Sn7STe6 in R-3m | DFT (PBEsol) | elastic tensor component C44 50.00 GPa | Hill-averaged Poisson ratio 0.248 | longitudinal sound speed in the polycrystalline material 3.682 km s⁻¹ | transverse acoustic velocity v_T in polycrystalline form 2.132 km s⁻¹ | elastic Debye temperature θ_D 227.0 K